We ran r2SCAN on a defect pair of a Fe substitutional on Ga and a Si substitutional on Ga in beta-Ga₂O₃ (energetically preferred configuration in each charge state) (remark: the pair may not be bound; its two charges lie on unlike sites or axes; not checked against measurements) and found that its (2+/+) thermodynamic transition level above the valence band edge is 0.26 eV, its dε(+2/+1)/dP, referenced to the VBM is 16 meV/GPa and its d[EC − ε(+2/+1)]/dP is 29 meV/GPa.
We ran DD-r²SCAN on a defect pair of a substitutional Sn atom and a substitutional Te atom in Si-I (energetically preferred configuration in each charge state) and found that its (2+/+) thermodynamic transition level above the valence band edge is 0.68 eV, its dε(+2/+1)/dP, referenced to the VBM is -8 meV/GPa and its d[EC − ε(+2/+1)]/dP is -9 meV/GPa.
We ran DD-PBE0 on r²SCAN geometries on an added Fe atom in a-Si₃N₄ (most stable site in each amorphous cell, cell-averaged) (remark: not checked against measurements; a learned potential made the glass; the guest binds to a flaw of the glass in some cells; charge or spin leaves the guest in some cells; an electronic state is unsure) and found that its (+/0) thermodynamic transition level above the valence band edge is 2.51 eV and its acceptor ionization energy (0/-) is 3.27 eV.
We ran r2SCAN on a Ta substitutional on Al in alpha-Al₂O₃ (overall spin moment 2 μB when the defect charge is 0, 3 μB when it is -1) (remark: this method missed its lab check) and found that its acceptor ionization energy (0/-) is 5.97 eV and its (0/-) thermodynamic transition level below the conduction band edge is 1.18 eV.
We ran DD-RSH-CAM on a Si substitutional on Mg in normal spinel MgAl₂O₄ (remark: the host's gap may be too wide) and found that its (2+/0) thermodynamic transition level above the valence band edge is 7.70 eV and its (2+/0) thermodynamic transition level below the conduction band edge is 1.54 eV.
We ran HSE06 on a Cr substitutional on Zn in MgZn₃Se₄ [#215] (ordered phase of the alloy) (remark: less sure for a partly filled d or f shell; the host's gap may be too narrow; this method missed its lab check) and found that its (+/0) thermodynamic transition level above the valence band edge is 0.59 eV, its donor ionization energy (+/0) is 2.05 eV, its acceptor ionization energy (0/-) is 2.33 eV and its (0/-) thermodynamic transition level below the conduction band edge is 0.31 eV.
When a defect pair of a Na substitutional on Ca and a F vacancy in CaF₂ [#225] (energetically preferred configuration in each charge state) is calculated with DD-r²SCAN (remark: not checked against measurements), the (+/0) thermodynamic transition level above the valence band edge is 2.72 eV, the dε(+1/0)/dP, referenced to the VBM is -8 meV/GPa and the d[EC − ε(+1/0)]/dP is 79 meV/GPa.
When a defect pair of an Al substitutional on Ga and a Ga vacancy in InGaZnO₄ [#10] (ordered-cation model, N↑ − N↓ equivalent to 1 μB at q = -2 and 0 μB at q = -3, q = -3 not in its lowest-energy configuration but a metastable one) is calculated with HSE06, the (2-/3-) thermodynamic transition level above the valence band edge is 1.73 eV and the (2-/3-) thermodynamic transition level below the conduction band edge is 1.29 eV.
When a defect pair of an Al substitutional on Si and a F substitutional on O in zircon-type HfSiO₄ (energetically preferred configuration in each charge state) is calculated with HSE06 (remark: not checked against measurements), the (+/0) thermodynamic transition level above the valence band edge is 0.21 eV, the dε(+1/0)/dP, referenced to the VBM is -5 meV/GPa and the d[EC − ε(+1/0)]/dP is 30 meV/GPa.
We ran HSE06 on an As substitutional on S in Zn₄SeS₃ [#215] (ordered phase of the alloy) (remark: the host's gap may be too narrow; not checked against measurements) and found that its (+/0) thermodynamic transition level above the valence band edge is 0.45 eV, its donor ionization energy (+/0) is 2.58 eV, its acceptor ionization energy (0/-) is 1.03 eV and its (0/-) thermodynamic transition level below the conduction band edge is 2.01 eV.
We ran r2SCAN on a Sb substitutional on Y in cubic Y₂O₃ (Y sublattice position coordinated by 6 O atoms, mean separation 2.28 Å, total spin magnetization 0 μB (charge state 0), 1 μB (charge state -1), metastable state of the 0 defect) (remark: one charge is never the lowest (negative U); this method missed its lab check) and found that its acceptor ionization energy (0/-) is 3.80 eV and its (0/-) thermodynamic transition level below the conduction band edge is 0.87 eV.
When a defect pair of a P substitutional on Si and an O interstitial defect in β-Si₃N₄ [#176] (spin state with total moment 0 μB for defect charge +1 and 1 μB for defect charge 0, metastable form of the defect at charge 0) is calculated with DD-r²SCAN (remark: the pair isn't bound at some charges), the (+/0) thermodynamic transition level above the valence band edge is 4.60 eV and the donor ionization energy (+/0) is 2.35 eV.